DFT results

| Formula | Symmetry | System | Method | Result |
|---|---|---|---|---|
| InGaPSb | R3m | +0.75% equibiaxial strain in (0001) | MACE-MPA-0 (machine-learned potential) | cell volume per atom 28.3 A^3/atom |
| As2O3 | - | sheet | DFT-PBE | formation energy per atom -0.99 eV atom⁻¹ |